First-principles data

When *Al(C$_2$H$_5$)Br → *AlBr + *C$_2$H$_5$ on the Al-terminated (110) facet of Al$_3$Ta is calculated with harmonic transition-state theory on rev-vdW-DF2 (remark: this method missed its lab check on barriers; the surface itself rearranges; the saddle has no imaginary mode on a rigid slab), the log10 of the reverse rate coefficient in s⁻¹ per surface site at 300 °C, for unit coverages of the reacting species is 10.2. We ran harmonic transition-state theory on optB88-vdW//rev-vdW-DF2 on the splitting of adsorbed H$_2$ into 2 adsorbed hydrogen atoms on the iridium (111) surface bearing 3.1 acetylacetonate groups per square nanometer (1.61 nm² cell, acac: acetylacetonate) (remark: the same calculation in rev-vdW-DF2 missed its lab check on clean surfaces' barriers; the layer rearranges into a lower form than its reference; the layer has a lower arrangement that the search missed; the search may have missed a lower arrangement of the layer; no saddle, as the path falls straight to the products) and found that its log10 of the reverse rate coefficient in s⁻¹ per surface site at 300 °C, for unit coverages of the reacting species is 8.1. When the reaction Mo(CO)2* → Mo(CO)* + CO* on Si-terminated hexagonal MoSi2(10-11) is calculated with harmonic transition-state theory on optB88-vdW//rev-vdW-DF2 (remark: the same calculation in rev-vdW-DF2 missed its lab check on barriers; only an estimate, as no saddle converged), the log10 of the reverse rate coefficient in s⁻¹ per surface site at 300 °C, for unit coverages of the reacting species is 10.5. We ran harmonic transition-state theory on RPBE//rev-vdW-DF2 on the reaction HF* → F* + H* on Al-terminated θ-CuAl2(001) precovered with 10.9 F per nm² (surface cell area 1.46 nm²) (remark: the surface itself rearranges; the layer has a lower arrangement that the search missed; the barrier may be too high, as the path starts above the reactants' lowest state; counts from the reactant's rearranged layer; the top may be too high, as its layer is in a higher form than the reactant's; the search may have missed a lower arrangement of the layer; may include a further rebuilding of the surface; the saddle is mainly another motion than the bond's breaking) and found that its log10 of the reverse rate coefficient in s⁻¹ per surface site at 300 °C, for unit coverages of the reacting species is -7.7. We ran harmonic transition-state theory on r²SCAN+rVV10//rev-vdW-DF2 on the loss of SiI$_2$ from cyclo[C(CH$_2$CH$_3$)(SiI$_2$)CHCHCHCH](a) to give EtCp(a) + SiI$_2$(a) on NiSi (Ni/Si-terminated (111) surface) (remark: the same calculation in rev-vdW-DF2 missed its lab check on barriers; the surface itself rearranges; a bond is so stretched that an adsorbate may be little more than its pieces) and found that its log10 of the reverse rate coefficient in s⁻¹ per surface site at 300 °C, for unit coverages of the reacting species is -1.2. We ran harmonic transition-state theory on RPBE//rev-vdW-DF2 on SiH$_3$I* decomposition to SiH$_3$* + I* on the Si termination of C49-TiSi$_2$(021) in the a < c < b cell setting (remark: it probably has a faster way to split; the saddle is mainly another motion than the bond's breaking; further bonds break past the saddle) and found that its log10 of the reverse rate coefficient in s⁻¹ per surface site at 300 °C, for unit coverages of the reacting species is 0.6 and its base-10 logarithm of the reactive sticking coefficient at 300 °C is -7.7. When the reaction Ti(CH3)2(Cp)* → Ti(CH3)2* + (Cp)* on Al-terminated Al3Ti(110) is calculated with harmonic transition-state theory on r²SCAN+rVV10//rev-vdW-DF2 (remark: the same calculation in rev-vdW-DF2 missed its lab check on barriers; only an estimate, as no saddle converged), the log10 of the reverse rate coefficient in s⁻¹ per surface site at 300 °C, for unit coverages of the reacting species is 6.1. When the reaction Mo((CH3)3CN)2Cl2* + AlH3* → Mo((CH3)3CN)2Cl* + AlH3Cl* on Mo(110) is calculated with harmonic transition-state theory on rev-vdW-DF2 (remark: this method missed its lab check on barriers; a bond is so stretched that an adsorbate may be little more than its pieces; a lower path, on which other bonds change too, may exist; a lower minimum than the products' lies just after the saddle; the barrier may be far too high, as the path may not begin at the reactant's lowest pose), the log10 of the reverse rate coefficient in s⁻¹ per surface site at 300 °C, for unit coverages of the reacting species is 8.1.